cubic ruthenium silicide RuSi [Pm3̄m], nickel substitutional on silicon by DFT (r2SCAN) (remark: not checked against measurements; it's magnetic in only some functionals) => ΔE_f relative to the most stable Ni site (Ru-rich limit set by E_f = 0 for a native defect) 0.22 eV, ΔE_f relative to the most stable Ni site (Si-rich limit set by E_f = 0 for a native defect) 1.68 eV, ΔE_f relative to the most stable Ni site (midpoint chemical potentials) 0.95 eV